Computed values

We ran GGA-PBEsol on a S atom occupying a P lattice site in Ni₈In₂P (P4/mmm) (sublattice concentration 1/4) and found that its ΔE_sub is 0.72 eV.
When a Ta atom occupying a vanadium lattice site in Zr₂VFe₃ (P6₃/mmc) (sublattice concentration 1/6) is calculated with r²SCAN (remark: doubtful), the N(E) within ~0.4 eV of EF is 0.807 states/eV per atom, the DOS spin polarization near EF is 14.43 %, the net μ_spin per cell is 23.22 μB and the maximum local spin moment is 2.460 μB.
When a Ge atom occupying a Ga lattice site (site 2 of 2) in Ga₂Al₃BN₆ (R3) (sublattice concentration 1/8) is calculated with GGA-PBEsol, the ΔE_sub is 2.81 eV.
When Cu2NiAlTe4 (I-42m) is calculated with GGA-PBEsol, the theoretical band gap is 0.00 eV.
When a Cd atom occupying a Zn lattice site in RuZn₄ (I4/m) (sublattice concentration 1/20) is calculated with HSE06, the ΔE_sub is 0.61 eV.
When a Bi atom occupying a Se lattice site (site 1 of 9) in ordered Hf₀.₆Zr₀.₄S₀.₂Se₁.₈ (P3m1) (sublattice concentration 1/36) is calculated with LDA (remark: doubtful: it includes the strain energy of another functional's geometry), the ΔE_sub is 2.39 eV.
When a Si atom occupying a Ga lattice site (next to 2 N) in Ga₄NAs₃ (Amm2) (sublattice concentration 1/16) is calculated with optPBE-vdW (remark: doubtful: it includes the strain energy of another functional's geometry), the ΔE_sub is -0.26 eV.
We ran SCAN+rVV10 on ordered Hf₀.₅Zr₀.₅B₂ (P6/mmm) and found that its N(E) within ~0.4 eV of EF is 0.088 states/eV per atom.
We ran HISS on a (110)-oriented film of WRu₃Al₂ (~8 Å slab cut parallel to {110} of the cubic parent structure, with Ga occupying the outermost Al sites) and found that its work function Φ is 4.97 eV.
We ran GGA-PBEsol on YAg₂Al₂ (Fmmm) and found that its atomic volume is 19.6 Å3/atom.
When Ce₂Pt₂In (P4/mbm) is calculated with GGA-PBEsol, the enthalpy of formation is -0.95 eV per atom.
We ran GGA-PBEsol on Y₂Ge₃ (Immm) and found that its N(E) within ~0.2 eV of EF is 0.346 states/eV per atom, its GH is 51.85 GPa, its E_Hill is 128.5 GPa, its Poisson's ratio νH in the Hill approximation is 0.239, its longitudinal acoustic velocity (polycrystalline average) is 4.923 km/s and its transverse sound velocity vt of the polycrystalline aggregate is 2.883 km/s.
We ran HISS on a neutral I-on-Cu antisite defect in a sheet of copper monoiodide (36 atoms per supercell) (remark: doubtful: a label or description may not fit the structure that was computed) and found that its electron affinity is 5.92 eV.
When the (110) surface plane of Mg₂Si₃O₈ (C2/m) (14.2 Å thick film) is calculated with r²SCAN, the electron affinity is 2.55 eV.
We ran HISS on a neutral Au vacancy (next to 6 Au, 2 Ga and 4 Y) in Y3Au7Ga4 (P-1) (28-atom cell) (remark: doubtful: a label or description may not fit the structure that was computed) and found that its N(E) within ~0.4 eV of EF is 0.359 states/eV per atom.
When the (100) surface plane of CaCl2-type platinic oxide (8.9 Å thick film) is calculated with r²SCAN, the mean NN distance is 1.988 Å, the film thickness t from the outermost nuclear positions is 8.631 Å and the minimum nearest-neighbour distance is 1.969 Å.
When the (101) surface plane of Nb₂Rh (I4/mcm) (4.0 Å thick film) is calculated with r2SCAN+SOC, the N(E) within ~0.2 eV of EF is 1.103 states/eV per atom.
We ran HISS+SOC on Ga₃TeSeS (Cm) (remark: doubtful) and found that its me* is 0.36 m_e.
We ran GGA-PBEsol on a F atom occupying an O lattice site in Sc₃GaO (Pm3̄m) (sublattice concentration 1/7) and found that its ΔE_sub is 2.55 eV.
When the (001) surface plane of monoclinic zinc molybdenum oxide (7.3 Å thick film) is calculated with TASK, the ionization potential is 7.73 eV.
When a neutral Ga-on-Cr antisite defect (site 1 of 2) in Cr₄AuGaC₂ (P6̄m2) (32-atom cell, chemical potentials of the pure elements) is calculated with GAM (remark: doubtful: it includes the strain energy of another functional's geometry), the energy of formation is 1.39 eV.
When Mo2O2I7Cl (P1) is calculated with r2SCAN+rVV10 (remark: doubtful: the cell and its end members may not have kept one structure), the formation energy referenced to the I4 phases of MoOCl₄ and MoOI₄ is 5.300 meV atom⁻¹.
When KAg3ZrSe2S2 (Cmm2) is calculated with B3LYP (remark: doubtful: it relaxed to a cell whose proportions differ from the given one's by over 8%), the theoretical band gap is 2.47 eV.
When a Bi atom occupying a Si lattice site in A15 Nb₃Si (doped with 25% bismuth) is calculated with r²SCAN, the N(E) within ~0.4 eV of EF is 0.965 states/eV per atom.
We ran LDA on Se substituting for S (next to 2 Mo and 1 Zr) in Zr2WMoS8 (Pmm2) (1 in 16) and found that its N(E) within ~0.4 eV of EF is 0.575 states/eV per atom.
When a neutral Ti self-interstitial in TiNbAlC (P3̄m1) (32-atom cell, chemical potentials of the pure elements) is calculated with r²SCAN, the energy of formation is 2.90 eV.
When an As atom occupying a N lattice site in MgHf₃N (Cmcm) (doped with 25% arsenic) is calculated with r²SCAN, the N(E) within ~0.4 eV of EF is 0.514 states/eV per atom.
When the (110) surface of VPd2Zn (P4/mmm) (3.9 Å film) is calculated with HSE03 (remark: doubtful: it includes the strain energy of another functional's geometry), the specific surface energy is 1.75 J/m2.
When a Br atom occupying a C lattice site (site 3 of 4) in 8H-carborundum (P6₃mc) (doped with 12.5% bromine) is calculated with r²SCAN, the mean distance between the dopant and its 4 nearest neighbours is 2.870 Å and the relative change in mean atomic volume is 16.70 %.
We ran LDA on a Hg atom occupying a Na lattice site in Na₂AgP (Cmcm) (sublattice concentration 1/16) (remark: doubtful: it includes the strain energy of another functional's geometry) and found that its ΔE_sub is 1.21 eV.
When the (110) surface plane of ScAg₈Zn₂ (C2/m) (4.0 Å thick film) is calculated with HSE06, the N(E) within ~0.2 eV of EF is 0.396 states/eV per atom.
When FePt₄Pd (P4/mmm) is calculated with OFR2 (remark: doubtful: it includes the strain energy of another functional's geometry), the enthalpy of formation is -0.12 eV per atom.